titanium-doped β-Ga2O3 (C2/m) at a doping level of 6.3×10²⁰ cm⁻³ (1.67% of the gallium sites), periodic supercell, dopant charge state q = 0, site next to 6 O, undoped r2SCAN cell parameters, SOC not included | r2SCAN (remark: not checked against measurements; dopant states pin the Fermi level, so the carrier count is an estimate) | Fermi level above the conduction band edge (undoped host with as many electrons in rigid bands) 0.317 eV | density of states at the Fermi level (undoped host with as many electrons in rigid bands) 6.2e+20 per eV per cm³
cubic BN (F-43m) containing 2.7×10²¹ cm⁻³ substitutional Se on N sites (3.12% site fraction), non-SOC calculation, ordered array of neutral impurities, host at its undoped r2SCAN lattice constants | r2SCAN (remark: not checked against measurements) | Fermi level above the conduction band edge (undoped host with as many electrons in rigid bands) 0.741 eV | density of states at the Fermi level (undoped host with as many electrons in rigid bands) 5.8e+21 per eV per cm³